DFT results

| crystal | symmetry | case | method | remark | work function Φ [eV] |
|---|---|---|---|---|---|
| MgAgAs-type LuPtSb (110) | - | 11.4 Å film | GGA-PBEsol | - | 3.87 |
| ScIrCoIn (110) | #216 | 8.9 Å film | r²SCAN+rVV10 | - | 4.31 |
| UPdIn (10-10) | #189 | 12.4 Å film | GGA-PBEsol | - | 3.36 |
| ReFeP (010) | #62 | 3.7 Å film | GGA-PBEsol | - | 3.91 |
| AgSeO3 | - | neutral V_Se defect in a sheet, 20-atom cell | TM | doubtful | 6.16 |
| Sc5Ru4Rh | P4/mmm | (110) surface, 9.0 Å film | r²SCAN+SOC | - | 4.01 |
| Y3Sb2Te | - | (10-10) film, about 11 Å thick ({211} on the underlying cubic axes), with Sc for the outermost Y | rev-vdW-DF2 | - | 4.02 |
| VCr | Fd-3m | (111) surface, 10.0 Å film | r²SCAN | - | 4.09 |
| CoSe2 | Fd-3m | (001) surface, 4.8 Å film | GGA-PBEsol | - | 4.92 |
| ScPtNiGa (11-20) | #187 | 10.4 Å film | r²SCAN | - | 4.27 |
| Co2NiSi3 | - | (11-20) film, about 8 Å thick ({110} on the underlying cubic axes), with Ir for the outermost Co | HSE03+SOC | - | 4.79 |
| Pt3Cu | R-3m | (11-20) surface, 5.4 Å film | r²SCAN | - | 5.29 |
| ScHfP2 | R-3m | (10-10) surface, 10.6 Å film | optPBE-vdW | - | 4.28 |
| Hf3Zr2Mn (100) | #65 | 9.7 Å film | r²SCAN+rVV10 | - | 3.97 |
| V5Cr (100) | #65 | 8.3 Å film | HSE | - | 4.71 |
| MgHfPt2Sb2 (110) | #122 | 11.1 Å film | SCAN+rVV10 | - | 4.34 |
| SrFeRhAs2 | I-4m2 | (100) surface, 6.0 Å film | HSE | doubtful | 3.67 |
| CaMg2Cu2 (110) | #36 | 8.1 Å film | GGA-PBEsol | - | 3.51 |
| Ca2PdIn | P4/mmm | (110) surface, 5.0 Å film | DFT-LDA | - | 3.24 |
| ScTi2Zn6 (10-10) | #191 | 19.1 Å film | GGA-PBEsol | - | 4.61 |
| La2Pt3PdSn2 (11-20) | #156 | 11.5 Å film | r²SCAN+SOC | - | 3.70 |
| Ir3Pt (100) | #139 | 3.8 Å film | r²SCAN | - | 5.78 |
| MgGa5 | C2/m | (110) surface, 14.7 Å film | BEEF-vdW | - | 4.34 |
| Hf2AlB6 | - | (10-10) film, about 9 Å thick ({11-20} on the underlying hexagonal axes), with Ti for the outermost Hf | r²SCAN | - | 4.68 |